SnSb7 in R-3 / DFT (PBE) / ρ_calc: 6.598 g cm⁻³ / average nearest-neighbor distance: 2.997 Å / lattice parameter along the a axis: 10.61 Å / lattice constant c: 7.527 Å / average distance from the Sb site to its 4 nearest neighbors: 3.074 Å
vanadium tantalum niobium carbide VTaNbC₃ in P3̄m1, P3̄m1 configuration, 0% heteroatomic pairs / rSCAN (remark: doubtful: it includes the strain energy of another functional's geometry) / formation energy per atom: -0.64 eV atom⁻¹
Cd₃PbSe₂Te₂ in Pm / DFT-LDA (remark: doubtful) / direction-averaged hole mass mh (harmonic mean): 0.541 m_e
magnesium zinc sulfide MgZn₇S₈ in Pm / HSE06@PBE / calculated VBM–CBM gap: 3.52 eV
Ru₂Cu₃ intermetallic in I4/mmm, with the lattice vectors of Ru₂Al₃ / DFT (PBE) / ρλ product along [001]: 14.22 10⁻¹⁶ Ω m²
lanthanum zinc oxide La₂ZnO₄ in Cmce / SevenNet-l3i5 (machine-learned potential) / lowest optical-branch frequency at the BZ center (negative for an imaginary mode): -57.73 cm-1
Zr₂Ba₂N₃F₃ in P4̄m2 / HSE06@PBE / calculated VBM–CBM gap: 3.20 eV
molybdenum vanadium sulfide MoVS₄ in P6̄m2, external pressure of 1 GPa / rev-vdW-DF2 / DOS near EF (about ±0.2 eV): 0.359 states/eV per atom / DOS spin polarization near EF: -34.17 % / highest spin moment of any atom: 0.631 Bohr magnetons